zinc blende Si0.5Ge0.5, boron substituting for silicon neighboring a silicon vacancy, an ordered alloy, charge 0, spin 1/2, about Cs symmetry, nucleus: Ge with 4 Si at 2.40 to 2.41 Å, 4.0 Å from the atom with the most spin, mean of 2 alike / DD-PBE0 on HSE06 geometries (remark: the isotropic part lacks core polarization) / ⁷³Ge Fermi contact hyperfine interaction: -8.75 MHz / ⁷³Ge anisotropic hf coupling A_aniso (A∥ = A_iso + 2A_aniso): -2.01 MHz